{"compound": "Ge-I", "system": "F-Sb pair (F_i–Sb_Ge), at the measured lattice, charge 0, atom: Ge with 3 Ge at 2.43 to 2.46 Å, 1 Sb at 2.62 Å and 1 F at 2.92 Å, 2.6 Å from the defect", "method": "DFT-r2SCAN", "Ge Bader charge q (ground state) [e]": 0.03, "Bader charge difference Δq of Ge (defective minus pristine crystal) [e]": 0.03}